At the r²SCAN level, a Zn atom (bonded to 3 O; to 4 O without the defect; 3.37 Å from the defect) at an O vacancy holding one H (charge -1; as H on metal; the missing O was bonded to 1 In, 1 Ga and 1 Zn; nearest metals Ga at 1.7 Å, In at 2.2 Å, Zn at 2.4 Å, Zn at 3.1 Å and Zn at 3.2 Å) in amorphous In-Ga-Zn oxide (In:Ga:Zn = 1:1:2) (remark: not checked against measurements; a learned potential made the glass; it may ionize in a larger cell; metals trap two of the electrons, and in HSE06 such forms are almost never as stable as charge +1; without the cell's charged background, about 0.2 eV higher per unit of positive charge; with the core hole its sign may differ) shows an initial-state contribution to the Zn 1s binding energy shift from the average over Zn atoms in the defect-free film of 0.21 eV and an initial-state zinc 1s core-electron binding energy minus that of the same atom without the defect of 0.08 eV.

At the r²SCAN level, a Zn atom (bonded to 5 O; to 4 O without the defect; 3.19 Å from the defect) at an O vacancy (charge +2; the missing O was bonded to 2 In and 2 Zn; nearest metals Zn at 1.7 Å, In at 2.2 Å, In at 2.3 Å, Zn at 2.9 Å and Zn at 3.2 Å) in amorphous indium-zinc oxide (1:2 In:Zn) (remark: not checked against measurements; a learned potential made the glass; without the cell's charged background, about 0.2 eV higher per unit of positive charge; with the core hole its sign may differ) shows an initial-state contribution to the Zn 1s binding energy shift from the average over Zn atoms in the defect-free film of -0.23 eV and an initial-state zinc 1s core-electron binding energy minus that of the same atom without the defect of -0.26 eV.

According to r²SCAN, a Zn atom (neighbours O at 1.84, 1.85 and 1.96 Å; nearest metal Zn at 2.96 Å; 2.01 Å from the defect) at an O vacancy (charge +2; the missing O was bonded to 1 Ga and 3 Zn; nearest metals Zn at 2.0 Å, Zn at 2.0 Å, Ga at 2.2 Å, Zn at 2.8 Å and Ga at 3.0 Å) in amorphous In-Ga-Zn oxide (In:Ga:Zn = 1:3:6) (remark: not checked against measurements; a learned potential made the glass; includes a lasting rearrangement of the glass; without the cell's charged background, about 0.2 eV higher per unit of positive charge; with the core hole its sign may differ) has an initial-state contribution to the Zn 1s binding energy shift from the average over Zn atoms in the defect-free film of 1.20 eV and an initial-state zinc 1s core-electron binding energy minus that of the same atom without the defect of 0.85 eV.

At the r²SCAN level, a Zn atom (bonded to 4 O; 2.79 Å from the defect) at interstitial H (charge -1; as a hydroxyl; nearest metals Ga at 2.5 Å, Zn at 2.6 Å, Zn at 2.8 Å, Zn at 2.8 Å and Ga at 3.1 Å) in amorphous gallium-zinc oxide (1:1 Ga:Zn) (remark: not checked against measurements; a learned potential made the glass; metals trap two of the electrons; includes a lasting rearrangement of the glass; without the cell's charged background, about 0.2 eV higher per unit of positive charge; with the core hole its sign may differ) shows an initial-state contribution to the Zn 1s binding energy shift from the average over Zn atoms in the defect-free film of 0.16 eV and an initial-state zinc 1s core-electron binding energy minus that of the same atom without the defect of -0.26 eV.

At the r²SCAN level, a Zn atom (bonded to 4 O; 2.64 Å from the defect) at an O vacancy holding one H (charge +1; as H on metal; the missing O was bonded to 1 In and 3 Zn; nearest metals Zn at 1.8 Å, In at 2.1 Å, Zn at 2.5 Å, Zn at 2.6 Å and Zn at 2.9 Å) in amorphous In-Zn oxide (In:Zn = 1:3) (remark: not checked against measurements; a learned potential made the glass; without the cell's charged background, about 0.2 eV higher per unit of positive charge; with the core hole its sign may differ) shows an initial-state contribution to the Zn 1s binding energy shift from the average over Zn atoms in the defect-free film of 0.48 eV and an initial-state zinc 1s core-electron binding energy minus that of the same atom without the defect of 0.51 eV.

At the r²SCAN level, a Zn atom (bonded to 4 O; 3.89 Å from the defect) (the higher in shift of 2 such) at an O vacancy with one H 4.2 Å away (charge -1; as H on metal; the missing O was bonded to 1 In and 3 Zn; the metals nearest to the vacant site are Ga at 1.5 Å, In at 1.8 Å, Zn at 2.5 Å, Zn at 2.6 Å and Zn at 3.3 Å) in amorphous 1:1:4 indium-gallium-zinc oxide (remark: not checked against measurements; a learned potential made the glass; metals trap two of the electrons, and in HSE06 such forms are almost never as stable as charge +1; without the cell's charged background, about 0.2 eV higher per unit of positive charge; with the core hole its sign may differ) shows an initial-state contribution to the Zn 1s binding energy shift from the average over Zn atoms in the defect-free film of 0.34 eV and an initial-state zinc 1s core-electron binding energy minus that of the same atom without the defect of -0.14 eV.

At the r²SCAN level, a Zn atom (bonded to 4 O; 3.70 Å from the defect) at an O vacancy holding one H (charge -1; as H on metal; the missing O was bonded to 4 Zn; nearest metals Zn at 1.7 Å, Zn at 2.0 Å, Zn at 2.3 Å, Zn at 2.7 Å and Zn at 3.3 Å) in amorphous gallium-zinc oxide (1:2 Ga:Zn) (remark: not checked against measurements; a learned potential made the glass; it may ionize in a larger cell; metals trap two of the electrons, and in HSE06 such forms are almost never as stable as charge +1; includes a lasting rearrangement of the glass; without the cell's charged background, about 0.2 eV higher per unit of positive charge; with the core hole its sign may differ) shows an initial-state contribution to the Zn 1s binding energy shift from the average over Zn atoms in the defect-free film of -0.11 eV and an initial-state zinc 1s core-electron binding energy minus that of the same atom without the defect of -0.12 eV.

According to r²SCAN, a Zn atom (with a share of the trapped electrons; neighbours O at 1.91 and 2.03 Å; nearest metal Zn at 2.34 Å; 2.6 Å from the defect) at interstitial H (charge -1; as a hydroxyl; nearest metals Zn at 2.3 Å, Zn at 2.3 Å, Zn at 2.6 Å, In at 2.6 Å and In at 2.6 Å) in amorphous indium-zinc oxide (1:5 In:Zn) (remark: not checked against measurements; a learned potential made the glass; metals trap two of the electrons, and in HSE06 such forms are almost never as stable as charge +1; without the cell's charged background, about 0.2 eV higher per unit of positive charge; with the core hole its sign may differ) has an initial-state contribution to the Zn 1s binding energy shift from the average over Zn atoms in the defect-free film of 1.41 eV and an initial-state zinc 1s core-electron binding energy minus that of the same atom without the defect of 0.93 eV.

According to r²SCAN, a Zn atom (bonded to 4 O; 2.58 Å from the defect) at interstitial H (charge -1; as a hydroxyl; nearest metals Zn at 2.6 Å, In at 2.6 Å, Ga at 2.6 Å, Zn at 2.6 Å and Ga at 2.7 Å) in amorphous 5:1:3 indium-gallium-zinc oxide (remark: not checked against measurements; a learned potential made the glass; it may ionize in a larger cell; metals trap two of the electrons, and in HSE06 such forms are almost never as stable as charge +1; includes a lasting rearrangement of the glass; without the cell's charged background, about 0.2 eV higher per unit of positive charge; with the core hole its sign may differ) has an initial-state contribution to the Zn 1s binding energy shift from the average over Zn atoms in the defect-free film of 0.58 eV and an initial-state zinc 1s core-electron binding energy minus that of the same atom without the defect of 0.20 eV.

According to r²SCAN, a Zn atom (bonded to 4 O; 2.83 Å from the defect) at an O vacancy holding one H (charge +1; as H on metal; the missing O was bonded to 2 In and 1 Zn; nearest metals In at 2.1 Å, Zn at 2.5 Å, Zn at 2.6 Å, In at 2.7 Å and Zn at 3.2 Å) in amorphous 2:1:2 indium-gallium-zinc oxide (remark: not checked against measurements; a learned potential made the glass; without the cell's charged background, about 0.2 eV higher per unit of positive charge; with the core hole its sign may differ) has an initial-state contribution to the Zn 1s binding energy shift from the average over Zn atoms in the defect-free film of 0.23 eV and an initial-state zinc 1s core-electron binding energy minus that of the same atom without the defect of 0.07 eV.

According to r²SCAN, a Zn atom (with a share of the trapped electrons; neighbours O at 1.90, 1.94 and 2.19 Å; nearest metal In at 2.72 Å; 1.76 Å from the defect) at an O vacancy with one H 3.8 Å away (charge -1; as H on metal; the missing O was bonded to 3 In and 1 Zn; the metals nearest to the vacant site are Zn at 1.8 Å, In at 1.8 Å, In at 2.2 Å, Zn at 2.9 Å and In at 3.2 Å) in amorphous indium-zinc oxide (2:1 In:Zn) (remark: not checked against measurements; a learned potential made the glass; it may ionize in a larger cell; metals trap two of the electrons, and in HSE06 such forms are almost never as stable as charge +1; without the cell's charged background, about 0.2 eV higher per unit of positive charge; with the core hole its sign may differ) has an initial-state contribution to the Zn 1s binding energy shift from the average over Zn atoms in the defect-free film of 0.70 eV and an initial-state zinc 1s core-electron binding energy minus that of the same atom without the defect of 0.85 eV.

According to r²SCAN, a Zn atom (with a share of the trapped electrons; neighbours O at 1.97, 2.02 and 2.02 Å; nearest metal Zn at 2.32 Å; 2.17 Å from the defect) at an O vacancy holding one H (charge -1; as H on metal; the missing O was bonded to 5 Zn; nearest metals Zn at 2.0 Å, Zn at 2.0 Å, Zn at 2.2 Å, Zn at 2.4 Å and Zn at 2.5 Å) in amorphous gallium-zinc oxide (1:5 Ga:Zn) (remark: not checked against measurements; a learned potential made the glass; it may ionize in a larger cell; metals trap two of the electrons, and in HSE06 such forms are almost never as stable as charge +1; without the cell's charged background, about 0.2 eV higher per unit of positive charge; with the core hole its sign may differ) has an initial-state contribution to the Zn 1s binding energy shift from the average over Zn atoms in the defect-free film of 0.34 eV and an initial-state zinc 1s core-electron binding energy minus that of the same atom without the defect of -0.07 eV.